DFT results

Calculations on a Ga atom (bonded to 4 O; 3.34 Å from the defect) at interstitial H (charge -1; as a hydroxyl; nearest metals Ga at 2.4 Å, In at 2.5 Å, Ga at 3.0 Å, In at 3.3 Å and Ga at 3.3 Å) in amorphous InGaZnO_x (In/Ga/Zn molar ratio 1/2/1) with DFT-r2SCAN (remark: not checked against measurements; a learned potential made the glass; metals trap two of the electrons, and in HSE06 such forms are almost never as stable as charge +1; includes a lasting rearrangement of the glass; without the cell's charged background, about 0.2 eV higher per unit of positive charge; with the core hole its sign may differ) yield an initial-state Ga 1s binding energy relative to the average for gallium in the defect-free film of 0.35 eV and an initial-state gallium 1s core-electron binding energy minus that of the same atom without the defect of 0.07 eV.

With r²SCAN+rVV10, we obtain for one Ir atom on a free-standing octahedral (1T) ZrS2 monolayer missing one S atom from its upper face (where it lands from below) (remark: the spin state depends on the k-mesh) a m_Hirshfeld(Ir) of 0.00 Bohr magnetons and a N↑ − N↓ of 1 Bohr magnetons.

With r²SCAN + Landauer transport, we obtain for C interstitial at the asymmetric 22° (10 -9 -1 7)/(5 -11 6 7) grain boundary in hcp Ru (site ranked 42 of 101 from the most stable by a learned potential, 0.84 solute atoms per nm²) (remark: this method missed its lab check on pure metals' clean boundaries; the solute changed the boundary's structure) an added area-specific resistance vs. the undoped boundary of 0.034 fΩ m², a resistance–area product (RA) of 0.697 fΩ m², a mean reflection coefficient for electrons arriving from the (10 -9 -1 7) grain of 52.0 %, a mean reflection coefficient for electrons arriving from the (5 -11 6 7) grain of 53.1 % and a specific Landauer conductance (per unit area) of 0.7542 ×10¹⁵ S/m².

With transition-state theory on PBEsol, we obtain for an isolated Mo atom on Rh(111) precovered with 1/4 monolayer of C (remark: not checked against measurements; the search for paths was incomplete; the added element's arrangement is assumed; the prefactor is assumed, and may be tenfold off) a single-path hopping rate in the most favorable direction at 25 °C of 9.2e-14 s⁻¹, a single-path hopping rate in the most favorable direction at 100 °C of 1.8e-08 s⁻¹, a single-path hopping rate in the most favorable direction at 250 °C of 0.021 s⁻¹ and a single-path hopping rate in the most favorable direction at 400 °C of 51 s⁻¹.